Computed values

Formula & Space group & Method & Result \\
\hline
orthorhombic Mg$_4$Bi$_2$AsPO$_{12}$ & Amm2 & r²SCAN+D3(BJ) & m$_h$* (harmonic average over directions) 2.403 m_0 \\
monoclinic ordered La$_2$Se$_{2.5}$S$_{0.5}$ & Pm & DFT-HSE06 & lowest ω$_{opt}$(Γ) (< 0 if imaginary) 54.93 cm^-1 \\
BeS & P42/mnm & PBEsol on HSE06 bands + SOC & orientation-averaged electron mobility at room temperature 393.8 cm²/(V s); electron mobility in the ab plane at room temperature 415.3 cm²/(V s); mobility of electrons parallel to the c axis at room temperature 350.6 cm²/(V s); one-third of the trace of the hole mobility tensor at room temperature 110.1 cm²/(V s); in-plane (ab) hole mobility at room temperature 125.0 cm²/(V s); mobility of holes in the c direction at room temperature 80.16 cm²/(V s) \\
trigonal Mg$_2$Pd$_3$Sb & P$\bar{3}$m1 & DFT (LDA) & computed energy gap 0.0 eV \\